Calculated properties

C on Si's site near the interface of SiO2 on the polar faces of 4H-SiC, 3.2 Å into the 4H-SiC from interface 1, the Si face, (0001), of 4H-SiC against SiO2, at a site bonded to 4 C by DFT-HSE06 (remark: one site in one model; one charge is only metastable; this method missed its lab check) => transition level above valence band of amorphous SiO2 (0/-1) 5.53 eV, transition level below conduction band of amorphous SiO2 (0/-1) 1.94 eV